DFT results

compound  space group  theory  remark  result  experimental value
MoW3Se8  P-6m2, no. 187  HSE06 with spin-orbit coupling  -  excess of the least direct gap over the band gap by HSE06 with spin-orbit coupling 0.03 eV; narrowing of HSE06's band gap by spin-orbit coupling 0.09 eV  -
CuNaSe  Pnma, no. 62  r²SCAN  -  net moment 0.00 μB/atom  -
Ti2TlCsO5  P2_1/c, no. 14  r²SCAN  -  volume 18.2 Å³/atom  -
Ir2Si3  P6_3/mmc, no. 194  r²SCAN  -  net moment 0.00 μB/atom  -
Al3Co2Y3H  Amm2, no. 38  r2SCAN+rVV10  -  energy of formation -0.33 eV/atom  -
fcc hafnium metal  -  r²SCAN  -  density 13.21 g/cm³; energy above competing phases 85 meV/atom; cohesive energy 6.28 eV/atom; states at Fermi level 1.34 per eV per atom  Hf (P63/mmc): density = 13.28 g/cm³ (298 K, from structural data), cohesive energy = 619 kJ/mol, or 6.42 eV per atom (0 K)
TiVO5H  P2_1/c, no. 14  r2SCAN+U+rVV10  -  energy of formation -2.43 eV/atom  -
Ti3W10C13  P-6  r²SCAN  the magnetic order is undecided  largest atomic moment 0.20 μB; magnetisation 0.00 T; size of the spin polarisation at Fermi level 0.00 %; lead of parallel spins over the best other order -2 meV per magnetic atom  -